Computed values

rubidium thallium chloride RbTl3Cl4 (#65) by r2SCAN+rVV10 shifted to the HSE06 gap → photon energy at which the direct absorption coefficient reaches 1 μm⁻¹ 3.47 eV, calculated excess of the optical onset over the energy gap 0.06 eV, photon energy at which the direct absorption coefficient reaches 10 μm⁻¹ 4.36 eV, direct contribution to the absorption coefficient at 589 nm 0.00 per μm, limiting efficiency of a 0.5-micrometre-thick solar cell based on the direct absorption spectrum 1.3 %